Computed values

FeTe [Cmme], In substituting for Fe, under -2.4% of biaxial strain in the (001) plane, 1 in 16 by MACE-MPA-0 (machine-learned potential) (remark: doubtful: it includes the strain energy of another functional's geometry) => energy of substitution 1.11 eV
trigonal WMoSSe3 [P3m1], P atom occupying a Se lattice site (PSe) (site 3 of 3), -2% biaxial strain in the (0001) plane, 1/12 doping by PET-OMat-S+D3(BJ) (machine-learned potential) => energy of substitution 0.76 eV